rev-vdW-DF2 run on SiCl2CH3(ads) → SiClCH3(ads) + Cl(ads) on the Ir(111) surface finished: Si-Cl bond length in the transition state (breaking bond) = 2.50 Å, absolute value of the transition-state imaginary frequency, frozen slab = 69 cm^-1, total net Bader charge of the adsorbed species in the TS geometry = 0.49 e, change in forward activation energy on including zero-point energy = -0.01 eV
rev-vdW-DF2 run on SiCl2CH3(ads) → SiClCH3(ads) + Cl(ads) on the Co(0001) surface finished: Si-Cl bond length in the transition state (breaking bond) = 2.34 Å, absolute value of the transition-state imaginary frequency, frozen slab = 44 cm^-1, total net Bader charge of the adsorbed species in the TS geometry = -0.20 e, change in forward activation energy on including zero-point energy = -0.01 eV
rev-vdW-DF2 run on SiBr2Cl2_ad → SiBr2Cl_ad + Cl_ad on TiSi2(021) (C49 phase, Si termination, axes b > c > a) finished: Si-Cl bond length in the transition state (breaking bond) = 2.28 Å, absolute value of the transition-state imaginary frequency, frozen slab = 73 cm^-1, total net Bader charge of the adsorbed species in the TS geometry = -0.39 e, change in forward activation energy on including zero-point energy = -0.03 eV
rev-vdW-DF2 run on reaction cyclo[CH(SiCl3)CHCHCHCH]* → cyclo[CH(SiCl2)CHCHCHCH]* + Cl* on Si-terminated hexagonal MoSi2(10-11) (remark: the barrier may be too low, as DFT didn't follow the whole path) finished: Si-Cl bond length in the transition state (breaking bond) = 3.00 Å, absolute value of the transition-state imaginary frequency, frozen slab = 50 cm^-1, total net Bader charge of the adsorbed species in the TS geometry = -1.70 e, change in forward activation energy on including zero-point energy = -0.04 eV
rev-vdW-DF2 run on surface reaction SiCl* + H* → HCl* + Si* on the Si-terminated CoSi2(111) surface finished: Si-Cl bond length in the transition state (breaking bond) = 2.64 Å, forming Cl-H bond distance at the TS = 1.59 Å, absolute value of the transition-state imaginary frequency, frozen slab = 800 cm^-1, total net Bader charge of the adsorbed species in the TS geometry = 0.06 e, change in forward activation energy on including zero-point energy = -0.12 eV
rev-vdW-DF2 run on loss of one Cl atom from adsorbed SiCl3CH2CHCH2 to the Co/Si-terminated CoSi(100) surface, leaving SiCl2CH2CHCH2* and Cl* (remark: DFT didn't follow the whole path) finished: Si-Cl bond length in the transition state (breaking bond) = 2.19 Å, absolute value of the transition-state imaginary frequency, frozen slab = 88 cm^-1, total net Bader charge of the adsorbed species in the TS geometry = -0.38 e, change in forward activation energy on including zero-point energy = -0.02 eV
rev-vdW-DF2 run on elementary step SiCl2N(CH3)2* → SiClN(CH3)2* + Cl* on the Si-terminated (011) surface of IrSi (axes b < a < c) finished: Si-Cl bond length in the transition state (breaking bond) = 2.52 Å, absolute value of the transition-state imaginary frequency, frozen slab = 129 cm^-1, total net Bader charge of the adsorbed species in the TS geometry = -0.10 e, change in forward activation energy on including zero-point energy = -0.03 eV
rev-vdW-DF2 run on the reaction SiClF2* → SiF2* + Cl* on Ru/Si-terminated CsCl-type RuSi(110) finished: Si-Cl bond length in the transition state (breaking bond) = 2.77 Å, absolute value of the transition-state imaginary frequency, frozen slab = 89 cm^-1, total net Bader charge of the adsorbed species in the TS geometry = -0.20 e, change in forward activation energy on including zero-point energy = -0.02 eV
rev-vdW-DF2 run on the reaction SiCl3CH3* → SiCl2CH3* + Cl* on Cu(111) finished: Si-Cl bond length in the transition state (breaking bond) = 2.17 Å, absolute value of the transition-state imaginary frequency, frozen slab = 145 cm^-1, total net Bader charge of the adsorbed species in the TS geometry = -0.29 e, change in forward activation energy on including zero-point energy = -0.03 eV
rev-vdW-DF2 run on SiCl2(ads) → SiCl(ads) + Cl(ads) on Si-terminated RhSi(011) (MnP type, axes b < a < c) finished: Si-Cl bond length in the transition state (breaking bond) = 3.46 Å, absolute value of the transition-state imaginary frequency, frozen slab = 105 cm^-1, total net Bader charge of the adsorbed species in the TS geometry = -0.06 e, change in forward activation energy on including zero-point energy = -0.02 eV
rev-vdW-DF2 run on SiClF* → SiF* + Cl* on the Ni/Si-terminated NiSi(010) surface (lattice parameters b < a < c) (remark: the surface itself rearranges) finished: Si-Cl bond length in the transition state (breaking bond) = 2.29 Å, absolute value of the transition-state imaginary frequency, frozen slab = 49 cm^-1, total net Bader charge of the adsorbed species in the TS geometry = -0.10 e, change in forward activation energy on including zero-point energy = -0.02 eV
rev-vdW-DF2 run on SiCl2CH3(ads) → SiClCH3(ads) + Cl(ads) on the Ni(111) surface finished: Si-Cl bond length in the transition state (breaking bond) = 2.44 Å, absolute value of the transition-state imaginary frequency, frozen slab = 41 cm^-1, total net Bader charge of the adsorbed species in the TS geometry = -0.09 e, change in forward activation energy on including zero-point energy = -0.02 eV
rev-vdW-DF2 run on SiCl* → Cl* + Si* on W(110) (remark: the saddle is mainly another motion than the bond's breaking) finished: Si-Cl bond length in the transition state (breaking bond) = 2.17 Å, absolute value of the transition-state imaginary frequency, frozen slab = 75 cm^-1, total net Bader charge of the adsorbed species in the TS geometry = -0.41 e, change in forward activation energy on including zero-point energy = -0.01 eV
rev-vdW-DF2 run on reaction SiCl2N(CH3)2* → SiClN(CH3)2* + Cl* on Si-terminated ZrSi2(021) (axes c < a < b) (remark: the barrier may be too low, as DFT didn't follow the whole path) finished: Si-Cl bond length in the transition state (breaking bond) = 2.61 Å, absolute value of the transition-state imaginary frequency, frozen slab = 83 cm^-1, total net Bader charge of the adsorbed species in the TS geometry = -0.91 e, change in forward activation energy on including zero-point energy = -0.01 eV
rev-vdW-DF2 run on SiHCl(ads) → SiH(ads) + Cl(ads) on the Ru(0001) surface (remark: the barrier may be far too high, as the path may not begin at the reactant's lowest pose) finished: Si-Cl bond length in the transition state (breaking bond) = 2.49 Å, absolute value of the transition-state imaginary frequency, frozen slab = 94 cm^-1, total net Bader charge of the adsorbed species in the TS geometry = 0.11 e, change in forward activation energy on including zero-point energy = 0.01 eV
rev-vdW-DF2 run on the reaction SiCl3CH2CHCH2* → SiCl2CH2CHCH2* + Cl* on Ni-terminated δ-Ni2Si(100) (axes b < a < c) finished: Si-Cl bond length in the transition state (breaking bond) = 2.14 Å, absolute value of the transition-state imaginary frequency, frozen slab = 86 cm^-1, total net Bader charge of the adsorbed species in the TS geometry = -0.23 e, change in forward activation energy on including zero-point energy = -0.02 eV